NiSi(010) (clean surface, Pnma indexing, b = shortest axis), surface Ni atom (bonded to 5 Si, and to As of the adsorbate; 0.1 Å below the adsorbate-free surface's top heavy atom) beside reacted AsH3 (split into AsH (on Ni and Si) and 2 × H (on Si)), coverage 0.89 per nm² by PBEsol ΔSCF on r²SCAN+rVV10 geometries (remark: its lab check passed, but had no case like this; the thin slab distorts; the surface is metastable, as it has a lower form; other products may be lower) -> E$_{B}$(Ni 2p3/2) − E$_{B}$(substrate Ni 2p3/2) -0.54 eV